Computed values

triclinic CuZn₃InS₅ (P1); r²SCAN; density 4.40 g/cm³; energy above competing phases 10 meV/atom; cohesive energy 3.37 eV/atom
monoclinic Ag₂MgSiSe₂S₂ (C2); r²SCAN; density 4.36 g/cm³; energy above competing phases 66 meV/atom; cohesive energy 3.57 eV/atom
orthorhombic KGe₂N₃ (Cmc2₁); r2SCAN+rVV10; density 4.83 g/cm³; energy above competing phases -91 meV/atom; cohesive energy 4.24 eV/atom
orthorhombic TiSnO₄ (Cmmm); r²SCAN; density 5.67 g/cm³; energy above competing phases 25 meV/atom; cohesive energy 5.79 eV/atom
cubic NaLi₂Bi (Fm-3m); r2SCAN+rVV10; density 4.91 g/cm³; energy above competing phases -17 meV/atom; cohesive energy 2.33 eV/atom
NbSe3 (P21/m); r2SCAN+D4; density 6.23 g/cm³; energy above competing phases -16 meV/atom; states at Fermi level 0.16 per eV per atom; vs expt.: NbSe3 (monoclinic, Pm): density = 6.406 g/cm³
Pb2Lu2O7 (Fd-3m); r²SCAN; density 9.89 g/cm³; energy above competing phases 53 meV/atom; cohesive energy 5.36 eV/atom
triclinic CaNbO₄ (P-1); r²SCAN; density 3.86 g/cm³; energy above competing phases 67 meV/atom; cohesive energy 6.18 eV/atom
tetragonal CaNi₃₁ (I4/mmm); r²SCAN; density 8.86 g/cm³; energy above competing phases 75 meV/atom; cohesive energy 4.51 eV/atom; states at Fermi level 1.23 per eV per atom
tetragonal Tb₄InSe₃ (I4/mmm); r2SCAN+rVV10; density 8.12 g/cm³; energy above competing phases -5 meV/atom; states at Fermi level 0.25 per eV per atom
TlPt2S3 (P-3m1); r2SCAN+rVV10; density 8.96 g/cm³; energy above competing phases -34 meV/atom; cohesive energy 4.47 eV/atom
Mg6GeO8 (Fm-3m); r2SCAN+rVV10; density 3.93 g/cm³; energy above competing phases 14 meV/atom; cohesive energy 5.34 eV/atom
GaGeTe (R-3m); r2SCAN+rVV10; density 5.40 g/cm³; energy above competing phases -3 meV/atom; cohesive energy 3.48 eV/atom; vs expt.: density = 5.46 g/cm³ (rhombohedral, calculated from lattice parameters, X-ray)
triclinic Mn₄Ru₃Ga₂ (P-1); r²SCAN; density 8.89 g/cm³; energy above competing phases 39 meV/atom; cohesive energy 4.42 eV/atom; states at Fermi level 0.43 per eV per atom
tetragonal LuPt₈ (I4/mmm); r²SCAN; density 20.15 g/cm³; energy above competing phases 10 meV/atom; cohesive energy 6.02 eV/atom; states at Fermi level 1.07 per eV per atom
Na16Pt7SnH16F64 (C2/m); r²SCAN; density 4.31 g/cm³; energy above competing phases 0 meV/atom; cohesive energy 3.65 eV/atom